Simulation summary

[rVV10] Au2 In1 Sn1, film, in (100) orientation,, thickness ≈ 8 Å, indexed as {11-20} in the underlying hexagonal cell: work function = 4.58 eV
[rVV10] MgSnP, (100) film, about 9 Å thick (on the ordered crystal's own axes), with In for the outermost Mg: work function = 4.46 eV
[hybrid DFT (HSE06)] Ge1 Sc1, film, in (001) orientation,, thickness of about 10 Å, with substitution of the outermost Sc by Lu: work function = 2.60 eV
[DFT (LDA)] ordered TiIn0.8Al0.2 (P4/mmm), (101)-oriented surface, slab thickness = 8.7 Å: work function = 3.87 eV
[vdW-DF3-opt1] Hf1 Pd2 Pt1, film, in (100) orientation,, approximately 10 Å in thickness, {110}-oriented with respect to the parent tetragonal axes: work function = 4.55 eV
[MS-B86bl] SrPd2Sb2 (P4/nmm), (100) surface, 13.9 Å film: work function = 3.88 eV
[DFT (r2SCAN)] Ag3 Pd1, film, in (100) orientation,, film thickness ca. 12 Å, {0001} surface in the underlying hexagonal setting, Li substitution at the outermost Ag positions: work function = 3.75 eV
[DFT (r2SCAN)] Br6 Cs2 Ta1 (P-3m1), (0001)-oriented surface, slab thickness = 12.5 Å: work function = 3.43 eV
[DFT (PBEsol)] AuAg4 (I4/mmm), (001) surface, 10.3 Å film (remark: doubtful): work function = 4.31 eV
[hybrid DFT (HSE06)] double perovskite Ba2CaReO6 (I4/m), (100)-oriented surface, slab thickness = 5.9 Å: work function = 2.48 eV
[DFT (PBEsol)] Ta3Mo (Immm), (010) surface, 4.6 Å film: work function = 4.65 eV
[DFT (PBEsol)] Cr1 W2 (I4/mmm), (001)-oriented surface, slab thickness = 13.7 Å: work function = 4.34 eV
[DFT (LDA)] PtNi3Si4 (P21/m), (001) surface, 11.3 Å film: work function = 4.63 eV
[DFT (PBEsol)] As2 C2 Hf1 Ta3 (P3m1), (11-20)-oriented surface, slab thickness = 6.6 Å: work function = 4.16 eV
[DFT (PBEsol)] Br4 Cl2 Ir1 K2 (C2/m), (001)-oriented surface, slab thickness = 17.5 Å: work function = 5.79 eV
[DFT (PBEsol)] Hf5Zn (Cmmm), (010) surface, 12.9 Å film: work function = 4.07 eV
[hybrid DFT (HSE06)] Nb5 V1 (C2/m), (110)-oriented surface, slab thickness = 12.2 Å: work function = 3.54 eV
[WC] Zr2ZnIn (Pmmm), (110) surface, 5.0 Å film: work function = 4.16 eV
[MS1] Mo1 Pd1 Se6 Zr1 (Cm), freestanding sheet, 2-layer-thick film (remark: doubtful): work function = 5.53 eV
[DFT (PBEsol)] Al1 Ba1 Pd2 (Pmmn), (010)-oriented surface, slab thickness = 10.4 Å: work function = 3.67 eV
[r2SCAN+SOC] ordered NbW0.5Mo1.5 (Cmmm), (010)-oriented surface, slab thickness = 6.7 Å: work function = 4.70 eV
[HSEsol] VW3Cr4 (P4/mmm), (110) surface, 10.5 Å film: work function = 4.93 eV
[DFT (PBEsol)] Co3 Mn2 Si1 (Cmmm), (010)-oriented surface, slab thickness = 17.9 Å: work function = 4.79 eV
[DFT (r2SCAN)] Mo4 Rh5 Zn1 (P4/mmm), (110)-oriented surface, slab thickness = 7.7 Å: work function = 4.57 eV